## the gas-phase dissociation RuH2(CO)2 → RuH2(CO) + CO
PBE0-D3(BJ)//ωB97X-D3(BJ) results
remark: not checked against measurements
bond dissociation energy at 0 K: 1.82 eV

## a-InGaZnO₄, O atom (bonded to 1 In, 1 Ga and 1 Zn; 3.14 Å from the defect) at an O vacancy (charge 0; the missing O was bonded to 1 In, 1 Ga and 1 Zn; nearest metals Zn at 1.6 Å, Ga at 1.9 Å, In at 1.9 Å, Ga at 2.6 Å and Ga at 3.0 Å)
r2SCAN results
remark: not checked against measurements; a learned potential made the glass; with the core hole its sign may differ
initial-state contribution to the O 1s binding energy shift from the average over O atoms in the defect-free film: -0.17 eV
initial-state O 1s core-level binding energy shift relative to the same atom in the defect-free structure: -0.07 eV